formula & case & theory & remark & result \\
\hline
the reaction MoCl4* + Si* → MoCl3* + SiCl* on Si-terminated hexagonal MoSi2(10-11) & - & RPBE//rev-vdW-DF2 & this method puts whole depositions too far uphill; the surface itself rearranges & reaction energy (each species adsorbed separately) -0.85 eV \\
amorphous SiO2 with 4.1 OH per nm², carrying the product of O-H* + Mo(PhEt)2 → O-Mo(PhEt)(PhEt·H)* & reaction Mo(PhEt)(PhEt·H)* + H2 → Mo(PhEt·H)(H2)* + PhEt (with the co-reactant's H-H bond parted), 1.45 nm² of surface per supercell & optB88-vdW//r2SCAN+rVV10 & not checked against measurements; one patch of a glass that a learned potential made; the precursor's own reaction is doubtful; the slab has a lower form & reaction energy (from the separated reactants to the separated products, with the surface annealed) 1.58 eV \\
hydroxylated monoclinic ZrO$_{2}$($\bar{1}$11) facet bearing 4.5 bridging OH groups per square nanometer & reaction O-H* + Ru(tmm)(CO)3 → O-Ru(CO)3(tmm·H)* (Ru(tmm)(CO)3 = tricarbonyl(trimethylenemethane)ruthenium) at a full inhibitor layer of butanal (bound by butanal + H* → C4H9O*; 3.0 per nm²), 1.33 nm² of surface per supercell & ωB97M-V//r2SCAN+rVV10 & not checked against measurements & reaction energy (from the separated reactants to the adsorbed products) 0.76 eV \\
the reaction PtF6* + SiI3* → PtF5* + SiFI3* on Si-terminated PtSi(011) (axes b < a < c) & - & rev-vdW-DF2 & this method puts whole depositions too far uphill; a pose with a barely broken bond is lower & reaction energy (each species adsorbed separately) -1.01 eV \\
the reaction CH2C(CH2)CH2O* → tmm* + O* on Ru(10-11) & tmm: trimethylenemethane & RPBE//rev-vdW-DF2 & not checked against measurements & reaction energy (each species adsorbed separately) -1.11 eV \\
H-terminated Ge(001)-(2×1) & reaction Sn (second layer) + Ge (top layer) → Sn (top layer) + Ge (second layer) (direct exchange between the top two layers; the two bonded atoms swap places directly, with no adatom or vacancy to help), slab model with a 2.56 nm² lateral cell & HSE06-D3(BJ)//r2SCAN+rVV10 & not checked against measurements & reaction energy 0.04 eV \\
otherwise hydrogen-covered (0001) face of 4H-SiC & reaction CH3* + H* → CH2* + H2(g) (elimination from an adsorbed fragment; the group's H leaves with the other site's H, and its C atom bonds to that site) at two neighbouring top atoms (Si-CH3 and Si-H), simulation box cross-sectional area: 0.98 nm2 & RPBE//r2SCAN+rVV10 & not checked against measurements & reaction energy (to the separated products) 2.26 eV; reaction energy (to the adsorbed products, before desorption) 2.30 eV; desorption energy of the gaseous product -0.04 eV \\
dissociation of adsorbed AlH(CH$_{3}$)$_{2}$ into adsorbed AlH(CH$_{3}$) and CH$_{3}$ on mixed Al/Sc-terminated Al$_{3}$Sc(111) precovered with 16.4 aluminum atoms per nm² & slab area 1.16 × 10⁻¹⁴ cm² per cell & r2SCAN+rVV10//rev-vdW-DF2 & this method puts whole depositions too far uphill; the surface itself rearranges; the layer rearranges into a lower form than its reference; an adsorbed state may be short-lived & reaction energy (each species adsorbed separately) 0.24 eV \\
the reaction CH3NHC* → CH2NHC* + H* on Ir(111) & - & RPBE//rev-vdW-DF2 & not checked against measurements & reaction energy (each species adsorbed separately) 0.74 eV \\
reaction Co(iPr-amd)2* + H* → Co(iPr-amd)* + HiPr-amd* on Co(0001) & HiPr-amd: N,N'-diisopropylacetamidine, iPr-amd: N,N'-diisopropylacetamidinate & optB88-vdW//rev-vdW-DF2 & this method puts whole depositions too far uphill & reaction energy (each species adsorbed separately) -0.04 eV \\
a-Al$_{2}$O$_{3}$ slab with 7.2 surface OH per nm² & reaction [C11H19O2]* + MoO2Cl2 → Cl* + [C11H19O2]MoO2Cl* at a full inhibitor layer of 2,2,6,6-tetramethyl-3,5-heptanedione (enol) (bound by Hthd + OH* → C11H19O2* + H2O; 1.8 per nm²), less one molecule per cell,, 1.11 nm² of surface per supercell & rev-vdW-DF2//r2SCAN+rVV10 & not checked against measurements; in the adsorbed product the ligand only bridges to the surface; one patch of a glass that a learned potential made; the slab has a lower form & reaction energy (from the separated reactants to the adsorbed products) -0.85 eV \\
amorphous InGaZnO$_{4}$ with an areal OH density of 6.9 groups/nm² & reaction O-H* + O-Hf(NMe2)3* → (O)2Hf(NMe2)2* + HNMe2 (later ligand exchange; following O-H* + Hf(NMe2)4 → O-Hf(NMe2)3* + HNMe2; the grafted Hf is bonded to one O and one OH of the surface), slab model with a 1.16 nm² lateral cell & rev-vdW-DF2//r2SCAN+rVV10 & not checked against measurements; may be largely strain; one patch of a glass that a learned potential made; other bonds change too & reaction energy (to the separated products) 0.01 eV; reaction energy (to the adsorbed products, before desorption) -0.80 eV; desorption energy of the gaseous product 0.82 eV \\
Re(0001) with 1.0 F/nm² on the terrace & etch step *ReF4 + *F → ReF5(g) (the Re is an adatom, and takes F from the terrace), periodic surface cell, 1.05 nm² in area & r2SCAN+rVV10 & not checked against measurements & reaction energy (to the adsorbed products, before desorption) 0.60 eV; reaction energy (to the adsorbed product in its lowest form found) 0.23 eV \\
SiH$_{2}$Cl$_{2}$* → SiHCl$_{2}$* + H* on the Si-terminated C54-TiSi$_{2}$(111) surface & - & rev-vdW-DF2 & not checked against measurements & reaction energy (each species adsorbed separately) -0.51 eV \\
amorphous MoO$_{3}$, OH coverage 4.1 nm⁻² (native MoOx model) & reaction [C4H9O3P]H* + HfCl4 → [C4H9O3P]HfCl3* + HCl at a full inhibitor layer of butylphosphonic acid (bound by BuPO3H2 + OH* → PC4H10O3* + H2O; 3.4 per nm²), less one molecule per cell,, 1.46 nm² of surface per supercell & optB88-vdW//r2SCAN+rVV10 & not checked against measurements; a structure isn't fully relaxed; one patch of a glass that a learned potential made; the reference layer relaxed to a lower form & reaction energy (from the separated reactants to the separated products) -1.17 eV \\
the reaction Al(C2H5)2(acac)* → Al(C2H5)(acac)* + C2H5* on Al-terminated θ-CuAl2(001) & acac: acetylacetonate & RPBE//rev-vdW-DF2 & this method puts whole depositions too far uphill & reaction energy (each species adsorbed separately) -0.41 eV \\
amorphous CaMgSi2O6 & reaction Mg-O + H2O → Mg-OH + H-O of one molecule with one Mg-O bond, at one 2.01 Å bond picked as typical, with the attacked Mg bonded to 6 O, and the leaving O to 1 Si, 2 Mg and 1 Ca at angles of 100°, 110° and 126° to the bond & PBE0-D3(BJ) on r2SCAN+rVV10 geometries & the same calculation in r2SCAN+rVV10 missed its lab check on reaction energies; a learned potential made the glass; other bonds change too; the search is unsure in glasses with a metal; the attacked bond doesn't fully break & reaction energy (from the free gas and the empty glass, negative if favourable) 0.75 eV \\
non-crystalline SiCN hydrogenated to 39 at.% H (cell formula Si$_{36}$N$_{22}$C$_{28}$H$_{54}$) & reaction Si-CH3 + HF → Si-F + CH4 of one molecule with one Si-CH3 bond, scission of one 1.86 Å bond chosen for its low-lying transition state, with 2 N and 2 C around the attacked silicon and 3 H and 1 Si around the leaving carbon, whose other bonds lie 110°, 111° and 112° from it & PBE0-D3(BJ) on r2SCAN+rVV10 geometries & the same calculation in r2SCAN+rVV10 missed its lab check on reaction energies; the glass is a bond-switching model & reaction energy (from the free gas and the empty glass, with the by-product removed to the gas, negative if favourable) -1.38 eV \\
surface reaction TiCl$_{2}$* + H* → TiCl* + HCl* on the Al-terminated Al$_{3}$Ti(110) surface & - & r2SCAN+rVV10//rev-vdW-DF2 & this method puts whole depositions too far uphill & reaction energy (each species adsorbed separately) 1.99 eV \\
NH$_{2}$/NH-terminated amorphous Si$_{3}$N$_{4}$ (4.3 NH$_{2}$/nm², 4.3 NH/nm²) & reaction [C3H6Cl2Si]H* + RuO4 → [C3H6Cl2Si]ORuO2(OH)* at a full inhibitor layer of trichloro(propyl)silane (bound by Si(nPr)Cl3 + H* → SiC3H7Cl2* + HCl; 2.6 per nm²), 1.16 nm² of surface per supercell & HSE06-D3(BJ)//r2SCAN+rVV10 & not checked against measurements; its edge-sharing tetrahedra may be unusually reactive; one patch of a glass that a learned potential made; the slab has a lower form & reaction energy (from the separated reactants to the adsorbed products) -1.64 eV \\
porous carbon-doped oxide (SiCOH) with a methyl-to-silicon ratio of 2:3 (Si$_{27}$C$_{18}$O$_{45}$H$_{54}$ supercell) & reaction Si-O + NH3 → Si-NH2 + H-O of one molecule with one Si-O bond, for one representative 1.62 Å Si–O bond, attacked Si coordinated by 3 O and 1 C, leaving O by 2 Si, Si–O–Si angle 141° & rev-vdW-DF2 on r2SCAN+rVV10 geometries & the same calculation in r2SCAN+rVV10 missed its lab check on reaction energies; the glass is a bond-switching model & reaction energy (from the free gas and the empty glass, negative if favourable) 0.62 eV \\
splitting of Al(CH$_{3}$)Br* into co-products AlBr* and CH$_{3}$* on the (111) face of molybdenum & - & RPBE//rev-vdW-DF2 & this method puts whole depositions too far uphill & reaction energy (each species adsorbed separately) 0.00 eV \\
loss of one Cl atom from adsorbed SiHCl$_{3}$ to the Ni/Si-terminated NiSi(111) surface, leaving SiHCl$_{2}$* and Cl* & - & RPBE//rev-vdW-DF2 & not checked against measurements & reaction energy (each species adsorbed separately) -1.21 eV \\
bare W(110) & reaction Mo(NtBu)2(NMe2)2 → Mo(NtBu)(NMe2)2* + NtBu* (Mo(NtBu)2(NMe2)2 = bis(tert-butylimido)bis(dimethylamido)molybdenum) at a full inhibitor layer of aniline (bound by aniline → C6H6N* + ½ H2; 2.0 per nm²), 1.48 nm² cell & rev-vdW-DF2//r2SCAN+rVV10 & not checked against measurements & reaction energy (from the separated reactants to the adsorbed products) -0.93 eV \\